{"formula": "diffusion of the interstitial C along the coincidence interface of C54 TiSi2(001) with Si-terminated 3C-SiC(111)", "case": "supercell of 3:7 surface unit cells, 10.7° in-plane rotation, 1.6% and 1% strain applied to SiC, indexed with a < b < c", "xc": "DFT (PBEsol)", "remark": "the same calculation in r2SCAN missed its lab check; an idealized interface", "energy of the defect at the boundary minus that of the same defect in bulk TiSi2 [eV]": -1.50}
{"formula": "diffusion of the Ti self-interstitial along the (011) twin boundary in C54 TiSi2", "case": "a, b, c in order of increasing length", "xc": "DFT (r2SCAN)", "remark": "not checked against measurements", "energy of the defect at the boundary minus that of the same defect in bulk TiSi2 [eV]": -1.36}
{"formula": "diffusion of the Si self-interstitial along the coincidence interface of C54 TiSi2(001) with N-terminated TiN(111)", "case": "matched at 7:19 surface cells, rotated by 4.2°, TiN strained by -3.1% and -3.6%, with a the shortest axis and c the longest", "xc": "DFT (r2SCAN)", "remark": "this method missed its lab check; an idealized interface", "energy of the defect at the boundary minus that of the same defect in bulk TiSi2 [eV]": -2.02}